Calculated properties

Within r²SCAN on HSE06 geometries, a B-site vacancy in cubic BN (charge -2, spin 1/2, about C3v symmetry, nucleus: B with 4 N at 1.52 to 1.59 Å, 1.52 Å from the atom with the most spin, mean of 3 alike) (remark: in a test radical the isotropic part was over 25% off the all-electron value) is found to have an isotropic ¹¹B hyperfine coupling constant of -21.3 MHz and an axial part b of the boron-11 hyperfine tensor (where A∥ = a + 2b) of 2.66 MHz.